First-principles data

- InLaPt2(10-10) surface (space group P63/mmc, No. 194), terminated by 2 In, with LaPt2 beneath and, on the other side, LaPt2-terminated, with LaPt2 beneath: DFT (r2SCAN) avg. surface energy γs 1.19 J/m², mean tensile surface stress averaged over in-plane directions 1.6 N/m
- α-OPb (space group P4/nmm, No. 129), Tb dopant on a Pb site, in the growth that favours it most: r²SCAN+rVV10 with HSE06 band edges (remark: further charges may be stable) E_form at the VBM (q = +1) 0.67 eV, E_form at the VBM (q = 0) 2.50 eV, E_form at the VBM (q = -1) 4.95 eV